Simulation summary

Sn₂OH₂ (C2/m), (010) in-plane biaxial strain of +1.5% by PBE+D2 → electron effective mass 0.71 m_e